r²SCAN predicts that LiMgRhSi (F-43m) has a formation enthalpy of -0.5 eV per atom.

r²SCAN predicts that La2NiSi (P21/m) has a formation enthalpy of -0.6 eV per atom.